chalcopyrite AlCuTe2, Mg_Cu, growth conditions most conducive to defect formation by r2SCAN+rVV10 with HSE06 band edges => defect formation energy ΔH_D,q (q = +1, E_F = E_V) -0.11 eV, defect formation energy ΔH_D,q (q = -1, E_F = E_V) 3.60 eV
BeO3Zn2 (Imm2, No. 44), Li_Zn by r2SCAN with HSE06 band edges (remark: further charges may be stable) => ZPL energy for electron capture by the 0 charge state 2.80 eV, E_rel (e⁻ capture at q = 0) 1.04 eV, ⟨ħω⟩ (e⁻ capture, initial q = 0) 72 meV, lower-bound Huang-Rhys factor for capture of an electron by the defect with charge 0 14.5, classical barrier height E_b for radiationless electron capture at defect charge 0 0.75 eV, PL band maximum ħω_max for radiative capture of a CBM electron in charge state 0 1.76 eV
Ag2BeS4Si(112) slab (I-4, No. 82), terminated by half a layer of S over 2 S and Ag2BeSi and, on the other side, terminated by half a layer of S over Ag2BeSi by r2SCAN meta-GGA => avg. surface energy γ_s 0.50 J/m², occupied surface-state energy relative to the VBM 0.14 eV, azimuthally averaged mean surface stress (tensile > 0) 0.6 N/m
F8Na2U (I4/mmm, No. 139), self-localized electron by r2SCAN meta-GGA => energy gain of the trapped state over the delocalized state 1.03 eV, depth of the level below the bottom of the conduction band 2.07 eV, energy cost of the lattice distortion 1.04 eV
CaLa2Se4(001) slab (I-42d, No. 122), terminated by half a layer of Ca over 2 Se, from the bulk band edges by r2SCAN+rVV10 => electron affinity (EA) 2.66 eV
Al2F9Sc(10-10) slab (P-3m1, No. 164), terminated by half a layer of F over AlF, 2 F and ScF, from the bulk band edges by r2SCAN meta-GGA => IP 11.31 eV
MnNaO4Rb2(10-1) slab (P21/m, No. 11), terminated by Rb over O by r2SCAN+U => occupied surface-state energy relative to the VBM 0.10 eV, directionally averaged tensile surface stress 0.3 N/m
B2BaO6Zr (R-3, No. 148), O_i by HSE06 hybrid DFT => (+/0) thermodynamic transition level above the valence band edge 0.36 eV, (+/0) thermodynamic transition level below the conduction band edge 5.69 eV, (0/2−) thermodynamic transition level above the valence band edge 2.22 eV, (0/2−) thermodynamic transition level below the conduction band edge 3.83 eV